Crystal; Symmetry; Method; Result
C22H20N6NiS4; P-1; r²SCAN+rVV10; "minimum C–H interatomic distance 1.08 angstrom; minimum C–N interatomic distance 1.16 angstrom; shortest C–C distance 1.37 angstrom; minimum C–S interatomic distance 1.73 angstrom; minimum Ni–S interatomic distance 2.15 angstrom"
Sr3IrAg; C2/m; DFT-r2SCAN; "shortest Ir–Ir distance 2.44 angstrom; minimum Sr–Ir interatomic distance 2.91 angstrom; shortest Ag–Ag distance 2.99 angstrom; minimum Sr–Ag interatomic distance 3.25 angstrom"
K3LiCd2F9; P-3m1; DFT-r2SCAN; "minimum Li–F interatomic distance 2.02 angstrom; minimum Cd–F interatomic distance 2.12 angstrom; minimum K–F interatomic distance 2.88 angstrom"
C15H14N2OS2; P-1; r²SCAN+rVV10; "minimum H–N interatomic distance 1.02 angstrom; minimum C–H interatomic distance 1.08 angstrom; minimum C–O interatomic distance 1.23 angstrom; minimum C–N interatomic distance 1.34 angstrom; shortest C–C distance 1.38 angstrom; minimum C–S interatomic distance 1.68 angstrom"
Ce3(BO3)S3; P-1; DFT-r2SCAN; "minimum B–O interatomic distance 1.37 angstrom; minimum Ce–O interatomic distance 2.37 angstrom; minimum Ce–S interatomic distance 2.86 angstrom"
Sc3Au2Zn7; R-3m; DFT-r2SCAN; "shortest Zn–Zn distance 2.55 angstrom; minimum Au–Zn interatomic distance 2.66 angstrom; minimum Sc–Zn interatomic distance 2.98 angstrom; minimum Sc–Au interatomic distance 3.01 angstrom"
LaMnGa6; P4/mmm; DFT-r2SCAN; "shortest Ga–Ga distance 2.44 angstrom; minimum Mn–Ga interatomic distance 2.58 angstrom; minimum La–Ga interatomic distance 3.26 angstrom"
AcAgF4; P4/mmm; DFT-r2SCAN; "minimum Ac–F interatomic distance 2.51 angstrom; minimum Ag–F interatomic distance 2.58 angstrom"